[r²SCAN] Ba3ZrTi2O9 (Pmm2), -2% [001] uniaxial strain: energy relative to the unstrained cell = 3.183 meV/atom, uniaxial stress, positive in tension = -3.582 GPa
[SevenNet-0 (machine-learned potential)] ordered Ba0.5Ca0.5TiO3 (I-42m): formation energy = -3.11 eV per atom
[GGA-PBEsol] zinc-blende FeN (F-43m), at 3 GPa (remark: doubtful): theoretical band gap = 0.00 eV
[GGA-PBE] ordered Ta0.5Nb0.5C (P4/mmm): formation energy = -0.64 eV per atom
[HSE06@PBE] ordered Zn2Ge0.5Si0.5O4 (I-4), +4.5% [100] uniaxial strain: theoretical smallest direct gap = 4.273 eV
[GFN1-xTB (tight binding)] ordered In0.5Al0.5P (P-4m2), -0.5% [110] uniaxial strain (remark: without LO-TO splitting): highest zone-center phonon frequency = 369 cm⁻¹
[PBE+U] Fe9Ni3O16 (Pmm2): net magnetic moment = 0.07 μB per atom
[GGA-PBE] Pd5B (I4/mmm), +2.4% [110] uniaxial strain: mean transverse strain = -0.724 %
[PET-OMat-S (machine-learned potential)] MgCd3O4 (P3m1): volume = 15.9 Å³ per atom
[r²SCAN] Na4OsN2S (P4/mmm): density = 4.386 g/cm³, mean distance to the nearest neighbour = 2.309 Å, lattice constant a = 3.870 Å, lattice constant c = 8.652 Å, mean distance from the Os site to its 4 nearest neighbours = 1.935 Å
[GW (G0W0@PBE)] InGaAlP3 (P3m1), under biaxial strain of +3% in the (0001) plane, other dimensions fixed: theoretical smallest direct gap = 1.556 eV
[MACE-MPA-0 (machine-learned potential)] Hf3Zr2CN4 (Immm): formation energy = -1.66 eV per atom